Calculated properties

* Hg2CoHf3Y3 (space group #38), neutral antisite Co on the Hg sublattice, 27-atom host supercell, chemical potentials taken from the elemental phases: PET-OMat-S (machine-learned potential) defect formation enthalpy ΔH_f 0.5 eV
* Al2GaAs3 (space group #156), neutral antisite As on the Al sublattice (site 2 of 2), 24-atom host supercell, chemical potentials taken from the elemental phases: PET-OMat-S (machine-learned potential) defect formation enthalpy ΔH_f 2.1 eV
* HgCuZr4 (space group #123): DFT-PBE lowest optical-branch frequency at the BZ center (negative for an imaginary mode) 59.96 cm^-1
* AlGa5PAs5 (space group #6): PBE+D3(BJ) calculated largest energy gap near the Fermi level 0.607 eV, calculated HOMO-LUMO gap 0.607 eV
* Al4CuPt (space group #97): DFT-PBE (remark: doubtful: it includes the strain energy of another functional's geometry) ΔE_f -0.4 eV/atom
* ordered Sn1.5Ge1.5H, sheet: DFT-PBE work function φ 4.0 eV
* WSnS4 (space group Pmma): PBE+D3(BJ) volume 20 A^3/atom
* TiBrCl (space group #129), (100) slab, thickness t = 6.9 Å: DFT-PBE surface energy γ 0.2 J/m2
* ordered Ge0.1Si0.9 (space group #8), Ga substitutional on Si (site 8 of 9), 1 out of 27: DFT-r2SCAN cell parameter a 12.85 Å, unit cell dimension b 3.861 Å, unit-cell parameter c 9.472 Å, mean distance between the dopant and its 4 nearest neighbours 2.392 Å, per-atom volume change ΔV/V_0 0.438 %
* ordered Nb0.25Ta0.75O2 (space group #123), In substitutional on Nb, 1 out of 4: DFT-PBE cell parameter a 3.503 Å, unit-cell parameter c 11.46 Å, mean distance between the dopant and its 8 nearest neighbours 2.999 Å, per-atom volume change ΔV/V_0 11.90 %
* ordered Sn0.75Ge0.25SSe (space group #156): DFT (LDA) conduction-band effective mass 0.43 m_e
* PtPdCo6Si8 (space group #146): DFT-PBE volume 12 A^3/atom